DFT results

Task: estimate the LAK on r²SCAN geometries result for an O atom (bonded to 1 Ga and 2 Zn; 2.81 Å from the defect) at an O vacancy holding one H (charge +1; as H on metal; the missing O was bonded to 2 Ga and 1 Zn; nearest metals Ga at 1.9 Å, Zn at 2.7 Å, Ga at 3.1 Å, Zn at 3.2 Å and Ga at 3.3 Å) in a-InGaZnO4 (low density, 5.24 g/cc) (remark: such values missed their lab check; a learned potential made the glass).
Answer: ¹⁷O quadrupolar coupling constant C_Q 4.43 MHz

Q: What does HSE06-D3(BJ)//r²SCAN+rVV10 with a CCSD(T) cluster correction give for the etch step (*O)2SiF2 + CF4(g) → (*O)SiF3 + *OCF3 (CF4 breaking the Si-O back bond) on fluorine-terminated (0001) surface of α-quartz SiO2 (9.7 F atoms per nm²) (A_cell = 1.44 nm²) (remark: r2SCAN+rVV10 missed its lab check on barriers)?
A: The activation barrier relative to the adsorbed reactants is 4.25 eV, the barrier height relative to the separated reactants is 4.12 eV, the E_a (reverse) is 2.47 eV and the effective activation energy E_a,eff (greatest rise from any state to any later state) is 4.25 eV.